First-principles data

## InGaZnO₄ (amorphous, low density, 4.75 g/cm³), In atom (with a share of the trapped electrons; neighbours O at 2.14, 2.18, 2.29 and 2.54 Å; nearest metal In at 2.86 Å; 1.94 Å from the defect) at an O vacancy (charge 0; the missing O was bonded to 3 In; nearest metals In at 1.9 Å, In at 2.1 Å, In at 2.4 Å, Ga at 3.3 Å and Ga at 3.6 Å)
HSE06 ΔSCF on r2SCAN geometries results
remark: not checked against measurements; a learned potential made the glass
core-level In 3d binding-energy shift (relative to its element's mean in the defect-free film): 0.29 eV

## amorphous In-Ga-Zn oxide (In:Ga:Zn = 2:1:1), In atom (with a share of the trapped electrons; neighbours O at 2.16, 2.16, 2.24 and 2.48 Å; nearest metal In at 2.73 Å; 2.77 Å from the defect) at interstitial H (charge -1; as a hydroxyl; nearest metals In at 2.7 Å, In at 2.8 Å, In at 2.9 Å, Ga at 2.9 Å and Ga at 2.9 Å)
r2SCAN ΔSCF results
remark: not checked against measurements; a learned potential made the glass; metals trap two of the electrons, and in HSE06 such forms are almost never as stable as charge +1; includes a lasting rearrangement of the glass; without the cell's charged background, about 0.2 eV higher per unit of positive charge
core-level In 3d binding-energy shift (relative to its element's mean in the defect-free film): -0.03 eV

## amorphous indium-gallium oxide (3:1 In:Ga), In atom (neighbours O at 2.00, 2.01, 2.13, 2.14 and 2.55 Å; nearest metal Ga at 3.24 Å; 3.0 Å from the defect) at an O vacancy (charge +2; the missing O was bonded to 4 In; nearest metals In at 2.3 Å, In at 2.3 Å, In at 2.5 Å, In at 3.0 Å and In at 3.2 Å)
LAK ΔSCF on r2SCAN geometries results
remark: not checked against measurements; a learned potential made the glass; includes a lasting rearrangement of the glass; without the cell's charged background, about 0.2 eV higher per unit of positive charge
core-level In 3d binding-energy shift (relative to its element's mean in the defect-free film): 0.34 eV

## am-In₂O₃, In atom (neighbours O at 2.11, 2.13, 2.16, 2.17 and 2.30 Å; H at 1.89 Å; nearest metal In at 3.16 Å; 1.89 Å from the defect) at interstitial H (charge -1; as H on metal; nearest metals In at 1.9 Å, In at 2.0 Å, In at 2.9 Å, In at 3.1 Å and In at 3.1 Å)
LAK ΔSCF on r2SCAN geometries results
remark: not checked against measurements; a learned potential made the glass; usually not the lowest form at this charge; without the cell's charged background, about 0.2 eV higher per unit of positive charge
core-level In 3d binding-energy shift (relative to its element's mean in the defect-free film): -0.31 eV

## amorphous indium-gallium oxide (1:1 In:Ga), In atom (neighbours O at 2.07, 2.12, 2.16, 2.22, 2.42 and 2.48 Å; nearest metal Ga at 3.01 Å; 2.65 Å from the defect) at an O vacancy (charge +2; the missing O was bonded to 2 In and 1 Ga; nearest metals Ga at 2.5 Å, In at 2.5 Å, In at 2.6 Å, Ga at 2.7 Å and In at 3.4 Å)
LAK ΔSCF on r2SCAN geometries results
remark: not checked against measurements; a learned potential made the glass; without the cell's charged background, about 0.2 eV higher per unit of positive charge
core-level In 3d binding-energy shift (relative to its element's mean in the defect-free film): 0.46 eV

## In-Ga-Zn oxide (amorphous, 5:1:6 metal atomic ratio), In atom (with a share of the trapped electrons; neighbours O at 2.03, 2.04, 2.21 and 2.26 Å; nearest metal Zn at 3.10 Å; 2.18 Å from the defect) at an O vacancy (charge 0; the missing O was bonded to 4 In; nearest metals In at 1.5 Å, In at 2.1 Å, In at 2.2 Å, In at 2.6 Å and Zn at 3.7 Å)
HSE06 ΔSCF on r2SCAN geometries results
remark: not checked against measurements; a learned potential made the glass
core-level In 3d binding-energy shift (relative to its element's mean in the defect-free film): 0.17 eV

## In-Ga-Zn oxide (amorphous, 3:1:2 metal atomic ratio), In atom (with a share of the trapped electrons; neighbours O at 2.12, 2.16, 2.25, 2.25 and 2.26 Å; nearest metal In at 2.82 Å; 2.38 Å from the defect) at an O vacancy holding one H (charge -1; as H on metal; the missing O was bonded to 3 In and 1 Zn; nearest metals Zn at 1.7 Å, In at 2.1 Å, In at 2.4 Å, In at 2.5 Å and In at 3.5 Å)
LAK ΔSCF on r2SCAN geometries results
remark: not checked against measurements; a learned potential made the glass; it may ionize in a larger cell; metals trap two of the electrons, and in HSE06 such forms are almost never as stable as charge +1; without the cell's charged background, about 0.2 eV higher per unit of positive charge
core-level In 3d binding-energy shift (relative to its element's mean in the defect-free film): -0.75 eV

## In-Ga-Zn oxide (amorphous, 5:1:3 metal atomic ratio), In atom (neighbours O at 2.05, 2.10, 2.10, 2.15 and 2.17 Å; nearest metal Ga at 3.00 Å), defect-free quenched configuration #3
r2SCAN ΔSCF results
remark: not checked against measurements; a learned potential made the glass
core-level In 3d binding-energy shift (relative to its element's mean in the defect-free film): -0.16 eV